Within BEEF-vdW on rev-vdW-DF2 geometries, an ordered monolayer of the carboxylic acid C7H6O2 (R-COOH → RCOO* + ½ H2, R = phenyl) on pristine (111) facet of Cu (remark: not checked against measurements; a small difference, which magnifies errors) is found to have a ΔE per added molecule (3.64 → 4.55 molecules/nm², ΔE < 0 favorable) of -0.9 eV and a ΔE per added molecule (4.55 → 5.21 molecules/nm², ΔE < 0 favorable) of 2.0 eV.
An inhibitor layer of imidazole (bound by imidazole + OH* → C3H3N2* + H2O) on amorphous HfO2 with 6.7×10¹⁴ OH/cm² (1.19 nm² of surface per supercell) was studied in HSE06-D3(BJ)//r2SCAN+rVV10 (remark: r2SCAN+rVV10 missed its lab check on layers' densities and losses; one patch of a glass that a learned potential made), where its differential reaction energy per molecule between coverages of 0 and 0.8 nm⁻² equals -0.10 eV, its differential reaction energy per molecule between coverages of 0.8 and 1.7 nm⁻² equals 0.38 eV and its differential reaction energy per molecule between coverages of 1.7 and 2.5 nm⁻² equals -0.07 eV.
An inhibitor layer of pyridine (bound by pyridine → pyridine*) on amorphous Al2O3 with 7.2×10¹⁴ OH/cm² (1.11 nm² of surface per supercell) was studied in r2SCAN+rVV10 (remark: this method missed its lab check on layers' densities and losses; one more molecule would fit; one patch of a glass that a learned potential made; the slab has a lower form), where its differential reaction energy per molecule between coverages of 0 and 0.9 nm⁻² equals -1.46 eV and its differential reaction energy per molecule between coverages of 0.9 and 1.8 nm⁻² equals -0.91 eV.
Within r2SCAN+rVV10, an inhibitor layer of butylsilane (bound by SiH3(nBu) → SiC4H11* + ½ H2) on clean (110) surface of tungsten (1.48 nm² of surface per supercell) (remark: this method missed its lab check on layers' densities and losses; a denser layer of further products may form) is found to have a differential reaction energy per molecule between coverages of 4 and 4.7 nm⁻² of -2.20 eV.